hydroxylated beta-Ga$_2$O$_3$ (010) surface with 5.8 terminal and 5.8 bridging OH groups per square nanometre, reaction O-GaMe2* + N2O → O-GaMe(OMe)* + N2 (oxidant's insertion; following O-H* + GaMe3 → O-GaMe2* + CH4; the grafted Ga is bonded to one O and one OH of the surface), 1.37 nm² cell
functional: r²SCAN+rVV10
product-state bond length of the newly formed Ga–O bond: 1.83 Å
product-state bond length of the newly formed C–O bond: 1.42 Å